First-principles data

According to DFT (LDA), antimony replacing titanium in corundum-type dititanium trioxide [No. 167] (1 in 16) (remark: doubtful: it includes the strain energy of another functional's geometry) has a substitutional energy of 7.08 eV. At the SevenNet-0 (machine-learned potential) level, iron replacing cobalt in CaCo$_2$BP [No. 107] (1 in 10) shows a substitutional energy of 0.17 eV. At the DFT (PBEsol) level, magnesium replacing calcium in CaTeO$_4$ (calcium tellurate) [No. 13] (1 in 8) shows a substitutional energy of 1.44 eV. According to BEEF-vdW, In substituting for Sn in NiCuSn2 [P-3m1] (1 in 18) (remark: doubtful: it includes the strain energy of another functional's geometry) has a substitutional energy of 0.19 eV. According to DFT (r2SCAN), Br substituting for Se in AgAlGeSe4 [I-4] (1 in 20) has a substitutional energy of 0.37 eV. According to DFT (r2SCAN), Si substituting for Al (9-fold site) in La3NiAl5 [P31m] (1 in 15) has a substitutional energy of -0.71 eV. At the MACE-MPA-0 (machine-learned potential) level, iron replacing titanium in Ti$_3$NbN$_4$ [No. 221] (1 in 12) shows a substitutional energy of 3.75 eV. At the SevenNet-l3i5 (machine-learned potential) level, sulfur replacing oxygen in Hg$_5$O$_4$Cl$_2$ [No. 72] (1 in 16) shows a substitutional energy of 0.44 eV. According to DFT (r2SCAN), palladium replacing copper (14-fold site) in Cu$_{17}$In$_2$ [No. 166] (1 in 34) has a substitutional energy of -0.67 eV. At the DFT (PBEsol) level, antimony replacing titanium in MgTiF$_6$ (magnesium fluorotitanate) [No. 148] (1 in 4) shows a substitutional energy of 6.86 eV. At the DFT (PBEsol) level, Mg substituting for Ga in ScZnGaO4 [Imma] (1 in 4) shows a substitutional energy of 0.33 eV. At the hybrid DFT (HSE06) level, Sc substituting for Zr (site 1 of 2) in Zr3Ir2NiZn2Ga [Cm] (1 in 9) shows a substitutional energy of 0.01 eV. According to PET-MAD-S 1.6 (machine-learned potential), selenium replacing phosphorus in BaCu$_4$P$_2$ [No. 12] (1 in 10) has a substitutional energy of -0.35 eV. According to DFT (PBEsol), tellurium replacing gallium in wurtzite gallium monoarsenide (1 in 18) (remark: doubtful) has a substitutional energy of 2.83 eV. According to DFT (PBEsol), Co substituting for Fe in L12 Fe3Pt [Pm-3m] (1 in 24) has a substitutional energy of -0.19 eV. At the DFT (r2SCAN) level, silicon replacing antimony in Hf$_5$CuSb$_3$ [No. 193] (1 in 12) shows a substitutional energy of -0.19 eV. According to hybrid DFT (HSE06), manganese replacing vanadium (14-fold site) in V$_8$W [No. 139] (1 in 24) has a substitutional energy of 1.00 eV. According to PET-MAD-S 1.6 (machine-learned potential), nitrogen replacing germanium (site 1 of 2) in Ge$_3$Si$_5$ [No. 121] (1 in 12) has a substitutional energy of 1.59 eV. According to hybrid DFT (HSE06), lanthanum replacing strontium in Sr$_2$IrPt$_3$Ge$_4$ [No. 21] (1 in 6) has a substitutional energy of -1.19 eV. At the PET-MAD-S 1.6 (machine-learned potential) level, antimony replacing selenium in LiInSe$_2$ (lithium selenoindate) [No. 141] (1 in 16) shows a substitutional energy of 2.48 eV. According to r2SCAN+SOC, aluminum replacing zinc in Ba$_2$ZnSi$_3$ [No. 69] (1 in 4) (remark: doubtful: it includes the strain energy of another functional's geometry) has a substitutional energy of 0.30 eV. At the DFT (PBEsol) level, In substituting for Al (site 2 of 3) in La2Au3AgAl4 [C222] (1 in 12) shows a substitutional energy of 0.49 eV. At the PET-OMat-S+D3(BJ) (machine-learned potential) level, a barium dopant on a potassium site (site 1 of 2) in BiK2RbI6 [R3, rhombohedral] (substituted fraction x = 1/8) shows a substitutional energy of -1.47 eV. According to rev-vdW-DF2, Ti substituting for Hf in Hf2Ge [I4/mcm] (1 in 16) (remark: doubtful: it includes the strain energy of another functional's geometry) has a substitutional energy of 0.33 eV. At the DFT (PBEsol) level, oxygen replacing selenium (site 3 of 3) in MgCu$_2$SiSe$_4$ [No. 31] (1 in 16) shows a substitutional energy of -1.94 eV. According to hybrid DFT (HSE06), zinc replacing aluminum (next to 6 Al and 6 Ga) in Ga$_2$Al$_3$ [No. 166] (1 in 21) has a substitutional energy of 0.07 eV. According to r2SCAN+rVV10, indium replacing tin (site 2 of 2) in Ca$_9$Sn$_3$O$_2$ [No. 164] (1 in 6) has a substitutional energy of 1.15 eV. At the DFT (r2SCAN) level, K substituting for Ra in RaSrHfSnO6 [F-43m] (1 in 4) shows a substitutional energy of 4.27 eV. According to DFT (PBEsol), mercury replacing gallium (site 2 of 2) in InGa$_2$AlAs$_4$ [No. 6] (1 in 8) has a substitutional energy of 1.32 eV. According to r2SCAN+D4, S substituting for O (site 3 of 4) in BaGa4O7 [C2/c] (1 in 14) (remark: doubtful: it includes the strain energy of another functional's geometry) has a substitutional energy of 2.11 eV. At the DFT (r2SCAN) level, magnesium replacing indium (3-fold site) in Ba$_2$AgIn$_2$ [No. 12] (1 in 12) shows a substitutional energy of 0.92 eV. According to DFT (PBEsol), zirconium replacing titanium in TiMoGe$_4$ [No. 12] (1 in 6) has a substitutional energy of -0.02 eV.